| compound | symmetry | system | theory | remark | hole conductivity effective mass (directional harmonic mean) [mₑ] |
|---|---|---|---|---|---|
| calcium strontium titanium oxide (CaSrTi2O6) | P4/mmm | at 3 gigapascals | DFT-PBEsol | doubtful | 1.095 |
| Y2O3 | R-3c | -0.75% biaxial strain in the (0001) plane | DFT-PBEsol | doubtful | 1.947 |
| Ge1 N8 Si5 | R-3m | at 9 gigapascals | AM05 | doubtful | 1.013 |
| gallium aluminum arsenide (GaAl4As5) | Cm | using the GaAl4P5 cell parameters | DFT-PBEsol | - | 0.247 |